Mn_6/CH₃–Si(111) (one CH₃ on each top-layer Si atom), lowest-energy structure found, unreacted with the surface by rev-vdW-DF2 (remark: the same calculation in r2SCAN+rVV10 missed its lab check; may include a change of the surface itself; includes a change of depth between the clusters; rests on an intact structure that is metastable against reacting with the surface; its magnetic state differs between methods) → reaction energy for dissociation into adsorbed fragments of 4 and 2 atoms 1.84 eV